DFT-PBE gives Be5ZnO6 [P31m] a static dielectric constant of 8.2.